Simulation summary

compound & symmetry & case & method & result & experiment \\
\hline
beta-MgPd3 & Pm-3m & - & r²SCAN & shear elastic modulus 41 GPa; elastic modulus 113 GPa & - \\
Pt2GaSi2 (10-10) surface & P6_3/mmc, hexagonal & - & r²SCAN & surface energy γ 1.15 J m⁻² & - \\
tetragonal barium molybdate & - & - & r²SCAN & static dielectric constant 9.4 & static permittivity 9.3 (ceramic, microwave frequency) \\
NbTe3 (010) surface & Cmcm, orthorhombic & - & rev-vdW-DF2 & E_vac − E_F 5.06 eV & - \\
As4S5 & P21/m & interstitial H & the study of a defect in DD-RSH-CAM (on r2SCAN+rVV10's structures) & defect acceptor level above the VBM (DD-RSH-CAM) 1.98 eV; deepest defect level from the nearest band edge (DD-RSH-CAM) 0.97 eV; E_C − E_D of interstitial hydrogen (DD-RSH-CAM) 0.97 eV & - \\
BiSnSe2I (001) surface & Pnma, orthorhombic & - & r2SCAN+rVV10 & surface energy γ 0.16 J m⁻² & - \\
LiNiBi2 (10-12) surface & P-3m1, trigonal & no spin & r²SCAN & E_vac − E_F 4.00 eV & - \\
BaPdS2 & Cmcm, orthorhombic & - & r²SCAN & calculated energy band gap 0.44 eV & - \\